Computed values

According to r2SCAN, Zr$_3$C in P-3m1, No. 164 has a ΔE$_f$ of -0.5 eV/atom.